| Formula | System | Theory | Remark | d(Ti–O) at the TS (bond formed) [Å] | d(Cl–Ga) at the TS (bond formed) [Å] | d(Ti–Cl) at the TS (bond cleaved) [Å] | Lower bound on ν_imag at the transition state [cm⁻¹] |
|---|---|---|---|---|---|---|---|
| bare (010) surface of β-Ga2O3 | reaction TiCl4 → TiCl3* + Cl* (dissociative adsorption), surface cell area 1.37 nm² | r²SCAN+rVV10 | other bonds change too; the saddle covers only a later part of the step | 1.89 | 2.18 | 3.04 | 64 |